Computed values

r2SCAN+rVV10 predicts that a Sn atom (bonded to 4 O, and to Cu of the surface) of intact adsorbed Sn(OMe)4 on adsorbate-free Cu(111) (θ = 1.14 nm⁻²) (remark: partly dissociated, with a bond stretched by over 18%) has a shortest Sn-O bond distance of 1.98 angstrom, a distance from Sn to its farthest bonded O neighbor of 2.33 angstrom, a Sn–Cu(surf) bond length of 2.45 angstrom and a height h above the top non-H atom of the adsorbate-free slab of 2.2 angstrom. r2SCAN+rVV10 gives an N atom (bonded to 2 C and Ta, and to Si of the surface; one of 2 alike) of intact adsorbed Ta(NtBu)(NEt2)3 on adsorbate-free Si(100) with buckled Si-Si dimers in a p(2×2) arrangement (θ = 0.42 nm⁻²) (remark: at best metastable, as a reacted form is lower) a shortest N-C bond distance of 1.49 angstrom, a distance from N to its farthest bonded C neighbor of 1.50 angstrom, a length of the N–Ta bond of 2.35 angstrom, a N–Si(surf) bond length of 1.88 angstrom and a height h above the top non-H atom of the adsorbate-free slab of 1.5 angstrom. hybrid DFT (HSE06) gives a pair made of a Ga-for-Al substitution and an Al-site vacancy in α-Al₂O₃ (space group R3̄c, rhombohedral) (charge 0, spin 3/2, about C1 symmetry, nucleus: O with 3 Al at 1.86 to 1.93 Å, 3.28 Å from the atom with the most spin) (remark: a state with opposed spins is lower; the ground state is unsure) a ¹⁷O A_iso of -16.1 MHz, a ¹⁷O dipolar hyperfine coupling T (A∥ = a_iso + 2T) of -40.4 MHz, an e²qQ/h for ¹⁷O of -13.0 MHz, a η of 0.22, a ∫(ρ↑ − ρ↓) dV over the atom's Voronoi cell of 0.777 electrons and a PAW-sphere s spin population of the atom of 0.012 electrons. hybrid DFT (HSE06) gives Ag on Ti's site in tetragonal SrTiO3 (space group I4/mcm) (charge 0, spin 1/2, about C1 symmetry, nucleus: O with 1 Ti at 1.87 Å, 1 Ag at 2.10 Å and 3 Sr at 2.57 to 2.78 Å, 2.1 Å from the atom with the most spin) (remark: this charge is never the stable one; some of the distortion may be the host's own) a spin-up minus spin-down p occupation in the atom's PAW sphere of 0.188 electrons. rev-vdW-DF2 predicts that the decomposition of chemisorbed or physisorbed RuCl(CO)₂ to surface-bound Ru(CO)₂ and Cl on Al/Ru-terminated RuAl(110) (remark: this method puts whole depositions too far uphill) has a ΔE_rxn (species adsorbed separately) of -0.02 eV. RPBE on r2SCAN geometries predicts that a K-for-Si substitution in ZrSi₂ (space group Cmcm, orthorhombic) (lowest-energy inequivalent site) (remark: not checked against measurements) has a K impurity formation energy, referenced to bulk K and bulk Si of 4.36 eV. harmonic transition-state theory on r2SCAN+rVV10//rev-vdW-DF2 gives the reaction CH3CH2OH* → CH3CH2O* + H* on Ru(0001) precovered with 1.3 dmbd per nm² (1.59 nm² cell, dmbd: 2,3-dimethylbutadiene) (remark: the same calculation in rev-vdW-DF2 missed its lab check on clean surfaces' barriers; any barrier to entering the layer is left out) a log10(s_r) at 300 °C, with s_r the reactive sticking coefficient without blocking by the layer of -0.7. r2SCAN on r2SCAN+rVV10 geometries gives an N atom (bonded to 2 C and Hf) of intact adsorbed HfCp(NMe2)3 on bare Cu2O(111) (coverage 0.81 per nm²) (remark: another termination may be more stable; the surface is metastable, as it has a lower form; partly dissociated, with a bond stretched by over 18%) a N Bader charge (ground state) of -1.27 e, a N Bader charge (core-hole state, incl. hole charge) of -1.20 e and a Bader electrons gained by the adsorbate upon core-hole creation (overestimates the charge transfer) of 0.24.